First-principles data

Formula & System & Functional & Remark & E(-1/-2) − E$_V$, with E$_V$ of In$_{0.5}$Ga$_{0.5}$As [eV] \\
\hline
As dangling bond (backed by one As, one Ga and one In) with added OH near the interface of Al2O3 on As-terminated In0.5Ga0.5As(001) & top interface Al$_2$O$_3$/In$_{0.5}$Ga$_{0.5}$As(001) with As termination, no. 1, 0.9 Å on the In$_{0.5}$Ga$_{0.5}$As side & TASK & one site in one model; a lower structure may be missing; the passivant doesn't stay bonded at the defect; the defect moves or rebonds away from this site; the same calculation in HSE06 missed its lab check & 0.42 \\